First-principles data

## low-density amorphous structure of InGaZnO$_4$ at 4.75 grams per cubic centimetre, O atom (bonded to 1 Ga and 2 Zn; 2.85 Å from the defect) at an O vacancy holding one H (charge -1; as H on metal; the missing O was bonded to 1 In, 1 Ga and 1 Zn; nearest metals Zn at 1.6 Å, Ga at 2.0 Å, In at 2.5 Å, Ga at 3.2 Å and Zn at 3.7 Å)
LAK on r2SCAN geometries results
remark: such values missed their lab check; a learned potential made the glass; metals trap two of the electrons, and in HSE06 such forms are almost never as stable as charge +1
¹⁷O C_Q: 3.89 MHz

## amorphous oxide of Ga and Zn in the atomic ratio 2:1, O atom (bonded to 1 Ga and 2 Zn at 1.90 to 1.95 Å), quenched structure 2, no defects
LAK on r2SCAN geometries results
remark: such values missed their lab check; a learned potential made the glass
¹⁷O C_Q: 3.85 MHz

## amorphous 1:1:2 indium-gallium-zinc oxide, O atom (neighbours Ga at 1.84 Å (which has 4 O), Ga at 1.85 Å (3 O), In at 2.13 Å (6 O); 2.73 Å from the defect) at an O vacancy holding one H (charge +1; as H on metal; the missing O was bonded to 2 Ga and 1 Zn; nearest metals Ga at 1.8 Å, Ga at 2.1 Å, Ga at 3.2 Å, Zn at 3.4 Å and Zn at 3.4 Å)
HSE06 on r2SCAN geometries results
remark: such values missed their lab check; a learned potential made the glass; includes a lasting rearrangement of the glass
¹⁷O C_Q: 6.17 MHz
EFG tensor asymmetry: 0.21

## amorphous 3:1:1 indium-gallium-zinc oxide, O atom (bonded to 2 In and 2 Zn; 2.59 Å from the defect) at an O vacancy holding one H (charge +1; as H on metal; the missing O was bonded to 2 In and 1 Zn; nearest metals In at 1.8 Å, Zn at 1.9 Å, In at 2.1 Å, In at 3.3 Å and Zn at 3.4 Å)
DFT-r2SCAN results
remark: such values missed their lab check; a learned potential made the glass; includes a lasting rearrangement of the glass; the sign means little, as η is near 1
¹⁷O C_Q: -2.31 MHz
EFG tensor asymmetry: 0.99

## In$_2$O$_3$ (amorphous), O atom (bonded to 4 In at 2.08 to 2.26 Å), quenched structure 3, no defects
DFT-r2SCAN results
remark: such values missed their lab check; a learned potential made the glass
¹⁷O C_Q: 1.64 MHz
EFG tensor asymmetry: 0.85

## amorphous 2:1:1 indium-gallium-zinc oxide, O atom (bonded to 2 In, 1 Ga and 1 Zn; 3.58 Å from the defect) at an O vacancy holding one H (charge -1; as H on metal; the missing O was bonded to 3 In and 1 Zn; nearest metals Zn at 1.9 Å, In at 2.2 Å, In at 2.2 Å, In at 2.8 Å and Zn at 3.5 Å)
HSE06 on r2SCAN geometries results
remark: such values missed their lab check; a learned potential made the glass; it may ionize in a larger cell; metals trap two of the electrons, and in HSE06 such forms are almost never as stable as charge +1
¹⁷O C_Q: 2.17 MHz

## amorphous Ga-Zn oxide (Ga:Zn = 5:1), O atom (bonded to 3 Ga; 1.99 Å from the defect) at interstitial H (charge -1; as a hydroxyl; nearest metals Ga at 2.3 Å, Ga at 2.4 Å, Ga at 2.4 Å, Ga at 2.9 Å and Ga at 3.0 Å)
DFT-r2SCAN results
remark: such values missed their lab check; a learned potential made the glass; metals trap two of the electrons, and in HSE06 such forms are almost never as stable as charge +1
¹⁷O C_Q: 5.34 MHz
EFG tensor asymmetry: 0.27

## amorphous oxide of Ga and Zn in the atomic ratio 1:5, O atom (bonded to 1 Ga and 3 Zn; 3.42 Å from the defect) at an O vacancy holding one H (charge -1; as H on metal; the missing O was bonded to 4 Zn; nearest metals Zn at 1.4 Å, Zn at 1.6 Å, Zn at 1.8 Å, Zn at 2.2 Å and Zn at 3.6 Å)
LAK on r2SCAN geometries results
remark: such values missed their lab check; a learned potential made the glass; metals trap two of the electrons, and in HSE06 such forms are almost never as stable as charge +1
¹⁷O C_Q: -2.56 MHz

## amorphous oxide of In and Ga in the atomic ratio 1:5, O atom (bonded to 3 Ga; 3.74 Å from the defect) at an O vacancy holding one H (charge +1; as H on metal; the missing O was bonded to 3 Ga; nearest metals Ga at 1.8 Å, Ga at 1.8 Å, Ga at 2.2 Å, Ga at 3.5 Å and Ga at 3.9 Å)
HSE06 on r2SCAN geometries results
remark: such values missed their lab check; a learned potential made the glass
¹⁷O C_Q: 5.02 MHz

## amorphous 2:2:1 indium-gallium-zinc oxide, O atom (bonded to 3 Ga; 3.74 Å from the defect) at interstitial H (charge +1; as a hydroxyl; nearest metals Ga at 2.4 Å, In at 2.5 Å, Ga at 2.5 Å, Zn at 2.6 Å and Ga at 2.9 Å)
LAK on r2SCAN geometries results
remark: such values missed their lab check; a learned potential made the glass
¹⁷O C_Q: 3.81 MHz

## amorphous In-Ga-Zn oxide (In:Ga:Zn = 4:2:3), O atom (bonded to 1 In and 2 Ga; 3.73 Å from the defect) at an O vacancy holding one H (charge -1; as H on metal; the missing O was bonded to 2 In and 2 Ga; nearest metals In at 1.5 Å, Zn at 1.7 Å, In at 2.3 Å, Ga at 2.8 Å and Ga at 3.7 Å)
LAK on r2SCAN geometries results
remark: such values missed their lab check; a learned potential made the glass; metals trap two of the electrons, and in HSE06 such forms are almost never as stable as charge +1; the sign means little, as η is near 1
¹⁷O C_Q: 2.97 MHz

## amorphous 5:1:3 indium-gallium-zinc oxide, O atom (bonded to 4 In; 2.70 Å from the defect) at interstitial H (charge +1; as a hydroxyl; nearest metals Zn at 2.2 Å, Ga at 2.4 Å, In at 2.5 Å, In at 2.8 Å and In at 2.9 Å)
DFT-r2SCAN results
remark: such values missed their lab check; a learned potential made the glass
¹⁷O C_Q: -1.32 MHz
EFG tensor asymmetry: 0.70

## amorphous 5:1:6 indium-gallium-zinc oxide, O atom (bonded to 2 In and 2 Zn at 1.99 to 2.19 Å), quenched structure 4, no defects
LAK on r2SCAN geometries results
remark: such values missed their lab check; a learned potential made the glass
¹⁷O C_Q: 2.78 MHz

## amorphous 1:3:6 indium-gallium-zinc oxide, O atom (bonded to 4 Zn; 3.80 Å from the defect) at interstitial H (charge -1; as H on metal; nearest metals Zn at 1.7 Å, Zn at 1.7 Å, Ga at 2.6 Å, Zn at 2.7 Å and Ga at 3.0 Å)
DFT-r2SCAN results
remark: such values missed their lab check; a learned potential made the glass; usually not the lowest form at this charge
¹⁷O C_Q: 3.13 MHz
EFG tensor asymmetry: 0.75

## amorphous oxide of Ga and Zn in the atomic ratio 1:1, O atom (bonded to 2 Ga and 1 Zn; 2.75 Å from the defect) at interstitial H (charge -1; as H on metal; nearest metals Ga at 1.6 Å, Ga at 2.2 Å, Ga at 3.0 Å, Zn at 3.1 Å and Zn at 3.3 Å)
LAK on r2SCAN geometries results
remark: such values missed their lab check; a learned potential made the glass; usually not the lowest form at this charge
¹⁷O C_Q: 5.14 MHz

## amorphous oxide of In and Ga in the atomic ratio 3:1, O atom (bonded to 3 In and 1 Ga; 2.93 Å from the defect) at an O vacancy holding one H (charge +1; as H on metal; the missing O was bonded to 2 In and 1 Ga; nearest metals Ga at 1.8 Å, In at 2.6 Å, In at 2.6 Å, Ga at 2.9 Å and In at 3.6 Å)
DFT-r2SCAN results
remark: such values missed their lab check; a learned potential made the glass
¹⁷O C_Q: 4.85 MHz
EFG tensor asymmetry: 0.47